Within optB88-vdW//rev-vdW-DF2, CH3CH2I* → CH3CHI* + H* on Rh(111) with 2.5 Me-amd per nm² (1.57 nm² cell, Me-amd: N,N'-dimethylacetamidinate) (remark: the same calculation in rev-vdW-DF2 missed its lab check on clean surfaces' barriers; the barrier may be too high, as the path starts above the reactants' lowest state) is found to have a transition-state energy relative to the adsorbed reactant of 1.24 eV and an Ea of the reverse step, with the products adsorbed apart as the reference of 0.58 eV.
A C atom (in C9H16HfN2; bonded to 3 H and N; one of 3 alike) of the adsorbed product of the step O-Hf(C5H5)(NMe2)2* + O → O-Hf(C5H5)(NMe2)(NMeCH2)* + OH (earlier: HfCp(NMe2)3 binds at O-H and loses NMe2 as HNMe2) on hydroxylated monoclinic HfO2(-111) surface (2.3 terminal OH/nm², 2.3 bridging OH/nm²) (coverage 0.76 × 10¹⁴ cm⁻²) was studied in PBEsol ΔSCF on r2SCAN+rVV10 geometries (remark: not checked against measurements; the product may have lower forms), where its BE(C 1s) − BE(C 1s of C bound to 3 H and one N in gas-phase HfCp(NMe2)3) equals -0.51 eV.
Nb on Ga's site in wurtzite GaN [P63mc] (charge 0, spin 1, about C3v symmetry, nucleus: N with 3 Ga at 1.93 Å and 1 Nb at 2.16 Å, 2.16 Å from the atom with the most spin) was studied in HSE, where its smallest-magnitude principal value of the ¹⁴N hyperfine tensor equals -2.53 MHz, its ¹⁴N principal hyperfine coupling constant (middle by magnitude) equals -2.53 MHz, its principal ¹⁴N hyperfine coupling constant of largest magnitude equals -4.62 MHz and its core polarisation term of the ¹⁴N isotropic HFCC equals -0.29 MHz.
An O atom (bonded to 1 In and 3 Zn at 1.98 to 2.09 Å) in amorphous oxide with a metal composition of In:Ga:Zn = 1:3:6 (pristine, quenched model 8) was studied in LAK on r2SCAN geometries (remark: such values missed their lab check; a learned potential made the glass), where its ¹⁷O quadrupole coupling constant (C_Q) equals 1.16 MHz.
Within r2SCAN+rVV10, the band of the N-H stretch of hydrogen-bonded NH2 bonded to Mo (one mode per cell) at the reacting site after the step O-MoOCl3* + NH3 → O-MoOCl2(NH2)* + HCl (earlier: MoOCl4 binds at O-H and loses Cl as HCl) on α-cristobalite SiO2(101) surface with 4.9 single silanol groups per nm² (slab model with a cell area of 1.6 nm²) (remark: the product may have lower forms) is found to have an average length of the stretching bonds of 1.026 Å, an interatomic force constant along the bond axis, from the Cartesian Hessian of 36.3 eV/Å² and a H···O hydrogen bond distance of 1.86 Å.
gaseous SiHFClBr (name: bromochlorofluorosilane) was studied in binary-encounter-Bethe (BEB) theory on G0W0 levels//ωB97X-D3(BJ) (remark: not checked against measurements), where its Maxwellian electron-impact ionization rate coefficient at Te = 2 eV equals 1.7e-16 m³/s, its Maxwellian electron-impact ionization rate coefficient at Te = 3 eV equals 1.7e-15 m³/s, its Maxwellian electron-impact ionization rate coefficient at Te = 5 eV equals 1.3e-14 m³/s and its Maxwellian electron-impact ionization rate coefficient at Te = 10 eV equals 7.4e-14 m³/s.
gaseous Zn(NEt2)2 (name: bis(diethylamido)zinc) was studied in G0W0@ωB97X-D3(BJ)//ωB97X-D3(BJ) (remark: not checked against measurements), where its binding energy of the occupied level numbered 8 from the HOMO, degenerate sets counted once equals 13.5 eV, its binding energy of the occupied level numbered 9 from the HOMO, degenerate sets counted once equals 13.8 eV, its binding energy of the occupied level numbered 10 from the HOMO, degenerate sets counted once equals 14.4 eV, its binding energy of the occupied level numbered 11 from the HOMO, degenerate sets counted once equals 14.5 eV, its binding energy of the occupied level numbered 12 from the HOMO, degenerate sets counted once equals 15.1 eV and its binding energy of the occupied level numbered 13 from the HOMO, degenerate sets counted once equals 15.1 eV.
Within r2SCAN ΔSCF on r2SCAN+rVV10 geometries, a C atom (bonded to 3 H and Si; one of 3 alike) of intact adsorbed SiHMe3 on bare cubic TaN(100), distorted (coverage 0.65 per nm²) (remark: not checked against measurements; the thin slab distorts; the surface is metastable, as it has a lower form; the slab is probably too thin, so it may be 0.4 eV off; at best metastable, as a reacted form is lower; the hole is probably overscreened in this small cell) is found to have a core-level C 1s binding-energy shift (relative to C bonded to 3 H and Si in gaseous SiHMe3, after adding the adsorbate-free surface's work function) of -1.08 eV and a final-state (screening) part of the C 1s shift (relative to C bonded to 3 H and Si in gaseous SiHMe3, after adding the adsorbate-free surface's work function) of -2.09 eV.
rutile TiO2 with 2 Ti replaced by In and 2 interstitial hydrogen in a supercell of 8 formula units (lowest arrangement found, stress-free, space group Pm, the ideal rutile cell's axes a ≤ b, single domain at 0 K and fixed strain) was studied in GGA-PBEsol (remark: the same calculation in r2SCAN+rVV10 missed its lab check; the cell is polar, so this may be a frozen ferroelectric's response; undoped rutile TiO2 comes out much too soft), where its mean static dielectric constant ε0 equals 70.7, its εa(0) equals 76.3, its static permittivity εb equals 79.6 and its static permittivity parallel to the c axis equals 56.1.
Within r2SCAN on r2SCAN+rVV10 geometries, a C atom (in a molecule with no bond to the surface; bonded to H, 2 C and Ru; one of 8 alike) of intact adsorbed Ru(EtCp)2 on clean MgO(100) slab (coverage 0.71 × 10¹⁴ cm⁻²) is found to have a Bader atomic charge q(C) in the electronic ground state of -0.14 e, a Q_Bader of C (final state, incl. core-hole charge) of -1.23 e, a change in adsorbate Bader electron population from the ground state to the core-hole state (overestimates electron transfer) of 0.07 and a CLS_max − CLS_min for C 1s over like atoms (initial state) of 0.22 eV.
Platinum substituting for aluminum in α-Al2O3 [No. 167] (charge 0, spin 1/2, about C1 symmetry, nucleus: Pt with 6 O at 2.00 to 2.19 Å, part of the defect and with the most spin) was studied in PBEsol on HSE06 geometries (remark: transition-metal guests' couplings missed their lab check; much of the isotropic part may be the PAW potential's error; the orbital term is left out, and may be large), where its ¹⁹⁵Pt isotropic hyperfine constant equals -367 MHz.
SiH2I on Si-terminated CoSi2(111) with a preadsorbed PF3 density of 1.8 × 10¹⁴ cm⁻² (periodic surface cell of 1.12 square nanometres) was studied in RPBE//rev-vdW-DF2 (remark: the same calculation in rev-vdW-DF2 missed its lab check on clean surfaces), where its formation energy referenced to gas-phase SiH4, HI and H2 equals -0.99 eV and its ΔE_ads relative to the clean surface (positive = weaker adsorption) equals 0.10 eV.
An O atom (of a hydroxyl; neighbours Ga at 1.85 Å (which has 4 O), Zn at 2.20 Å (4 O), In at 2.22 Å (5 O); H at 1.015 Å; 1.01 Å from the defect) at interstitial H (charge +1; as a hydroxyl; nearest metals Ga at 2.5 Å, In at 2.7 Å, Zn at 2.7 Å, Zn at 2.7 Å and Zn at 2.9 Å) in amorphous In-Ga-Zn oxide (In:Ga:Zn = 1:1:2) was studied in LAK on r2SCAN geometries (remark: such values missed their lab check; a learned potential made the glass), where its ¹⁷O quadrupole coupling constant (C_Q) equals -4.67 MHz and its EFG asymmetry parameter η equals 0.57.
Within ωB97M-V//ωB97X-D3(BJ), the gas-phase dissociation Co(C2Me2)(CO)2(NO)⁺ → Co(C2Me2)(CO)(NO)⁺ + CO (C2Me2: 2-butyne) (remark: not checked against measurements; far from the other functionals; spin-contaminated) is found to have a D(0 K) of 0.83 eV.
the reaction CpH* → (Cp)* + H* on Al/Cu-terminated θ-CuAl2(101) was studied in optB88-vdW//rev-vdW-DF2 (remark: the same calculation in rev-vdW-DF2 missed its lab check), where its transition-state energy relative to the adsorbed reactant equals 0.57 eV and its energy of the activated complex relative to the reactant in the gas phase equals -0.12 eV.
Within r²SCAN, calcium substituting for indium in bixbyite In2O3 (+1 charge state, on the C2 indium site) is found to have an on-site spring constant k_min of calcium in the most compliant direction of 10.8 eV/Å², an intermediate principal value of the onsite force-constant tensor Φii of the calcium atom of 14.5 eV/Å² and a largest eigenvalue of the on-site force-constant matrix of Ca of 17.0 eV/Å².